{"compound": "rhombohedral Nb3Ru2Mo2", "space_group": "R-3m, no. 166", "method": "RPA@r2SCAN", "E_form [eV atom⁻¹]": -0.04}
{"compound": "YPd", "space_group": "Cmcm", "observed": "YPd (phase not stated): formation enthalpy = -190 kJ/mol (298 K, high temperature calorimetry)", "method": "mBEEF", "E_form [eV atom⁻¹]": -1.02}
{"compound": "rhombohedral Ru3Ir2Co2", "space_group": "R-3m, no. 166", "method": "LDA", "remark": "doubtful: it includes the strain energy of another functional's geometry", "E_form [eV atom⁻¹]": 0.14}
{"compound": "monoclinic CrBi3Se6S2", "space_group": "C2/m, no. 12", "method": "r2SCAN+rVV10", "E_form [eV atom⁻¹]": -0.29}
{"compound": "monoclinic Au2HgSiS3Se", "space_group": "Cm, no. 8", "method": "LDA", "E_form [eV atom⁻¹]": -0.25}
{"compound": "Pd2AlPb", "space_group": "P21/c", "method": "vdW-DF3-opt1", "remark": "doubtful: it includes the strain energy of another functional's geometry", "E_form [eV atom⁻¹]": -0.51}
{"compound": "rhombohedral Hf2ScN", "space_group": "R3m, no. 160", "method": "PET-OMAD-S (machine-learned potential)", "E_form [eV atom⁻¹]": -0.98}
{"compound": "tetragonal MnPtNi2", "space_group": "P4/mmm, no. 123", "method": "PBEsol", "E_form [eV atom⁻¹]": -0.20}
{"compound": "orthorhombic Li2MgCl2Br2", "space_group": "Cmmm, no. 65", "method": "PBEsol", "E_form [eV atom⁻¹]": -1.79}
{"compound": "cubic Bi2Ge2O7", "space_group": "Fd-3m, no. 227", "method": "TM", "E_form [eV atom⁻¹]": -1.59}
{"compound": "rhombohedral MgIn2SiO6", "space_group": "R-3, no. 148", "method": "r2SCAN", "E_form [eV atom⁻¹]": -2.35}
{"compound": "HfTiNbSn", "space_group": "P4mm", "method": "PBEsol", "E_form [eV atom⁻¹]": -0.30}
{"compound": "tetragonal MnCu2Ga", "space_group": "P4/mmm, no. 123", "method": "LDA", "remark": "not the ground state; doubtful: it relaxed to a cell whose proportions differ from the given one's by over 8%", "E_form [eV atom⁻¹]": 0.01}
{"compound": "Pb3Sc2O6", "space_group": "I4/mmm", "method": "LDA", "remark": "doubtful: it includes the strain energy of another functional's geometry", "E_form [eV atom⁻¹]": -2.32}
{"compound": "cubic Mn3Pt", "space_group": "Pm-3n, no. 223", "method": "WC", "remark": "not the ground state", "E_form [eV atom⁻¹]": 0.06}
{"compound": "trigonal ScTiSnN", "space_group": "P-3m1, no. 164", "method": "LDA", "remark": "doubtful: it includes the strain energy of another functional's geometry", "E_form [eV atom⁻¹]": -1.45}